Computed values

- an O vacancy near the interface of SiO2 on 4H-SiC(1-100), 2.0 Å into the amorphous SiO2 from interface 1, at a site bonded to 2 Si: hybrid DFT (HSE06) (remark: one site in one model; one charge is only metastable; this method missed its lab check) transition level above valence band of 4H-SiC (+2/+1) -0.08 eV, transition level below conduction band of 4H-SiC (+2/+1) 3.21 eV, transition level above valence band of amorphous SiO2 (+2/+1) 2.12 eV, transition level below conduction band of amorphous SiO2 (+2/+1) 5.35 eV